We ran r²SCAN ΔSCF on r²SCAN+rVV10 geometries on a surface Ru atom (bonded to 2 H and 9 Ru, and to N of the adsorbate; 0.1 Å above the adsorbate-free surface's top heavy atom) beside reacted NH2 (turned into NH3 (with H from the slab, on Ru)) on Ru(0001) slab with H adatoms in threefold fcc sites at full monolayer coverage (coverage 0.99 per nm²) (remark: other products may be lower) and found that its binding energy of the Ru 3d5/2 photoemission line (zero at the Fermi level, calibrated using one measured line) is 279.97 eV, its ΔBE(Ru 3d5/2) vs. the substrate peak is -0.02 eV, its Ru 3d5/2 CLS in the initial-state approximation, relative to the substrate peak is 0.02 eV and its relaxation contribution to the Ru 3d5/2 chemical shift with respect to the substrate peak is -0.04 eV.

We ran RPBE ΔSCF on r²SCAN+rVV10 geometries on a surface Ru atom (bonded to H, 6 Al and 4 Ru, and to C of the adsorbate; 0.1 Å above the adsorbate-free surface's top heavy atom) beside reacted SiMe3F (split into C2H6FSi (on Ru) and CH3 (on Ru)) on bare, unpassivated (110) RuAl (coverage 1.00 per nm²) (remark: its lab check passed, but had no case like this; its calibration, in a metal, may not carry over; other products may be lower) and found that its binding energy of the Ru 3d5/2 photoemission line (zero at the Fermi level, calibrated using one measured line) is 278.87 eV.